DFT results

La<sub>2</sub>Pt<sub>6</sub>As (space group C2/m, no. 12) by DFT (r2SCAN) → interband ε<sub>2</sub> at 0.5 eV 56, interband ε<sub>2</sub> at 0.75 eV 48, interband ε<sub>2</sub> at 1 eV 42, interband ε<sub>2</sub> at 1.25 eV 34, interband ε<sub>2</sub> at 1.5 eV 26, interband ε<sub>2</sub> at 2 eV 19